Calculated properties

| compound | symmetry | case | theory | remark | result |
|---|---|---|---|---|---|
| monoclinic MoReS$_4$ | Cm | nanosheet, 1-layer | MS2 | - | density of states within about 0.2 eV of the Fermi energy 0.487 states/eV per atom |
| trigonal ordered Cd$_{0.5}$Zn$_{0.5}$S$_{0.75}$Te$_{0.25}$ | P3m1 | (11-20) surface plane, slab thickness = 10.1 Å | PBE0+D3(BJ) | - | ionisation energy 5.94 eV |
| La2Ni2Ga3Al | Cmmm | - | GGA-PBE | - | density of states within about 0.2 eV of the Fermi energy 0.751 states/eV per atom; Hill shear modulus 43.63 GPa; Young's modulus E in the Hill approximation 111.3 GPa |
| trigonal manganese trichloride | P3$_2$12 | nanosheet, 1-layer | GGA-PBE | not the ground state | magnetization M 1.00 μ_B/atom |